First-principles data

Compound & Symmetry & Theory & Formation energy per atom [eV atom⁻¹] \\
\hline
GaBNAs & P-6m2 & rev-vdW-DF2 & 0.12 \\
Bi2AsSeS & C2/m & TM & -0.30 \\